Computed values

At the r2SCAN level, RuCoPbO6 (ruthenium cobalt lead oxide) [P312] (pressure: 4 GPa) shows a near-Fermi-level density of states (DOS, window half-width ≈ 0.2 eV) of 0.347 states/eV per atom, a spin polarisation of the electronic states near the Fermi level of -12.14 % and a largest on-site spin moment of 1.554 μB.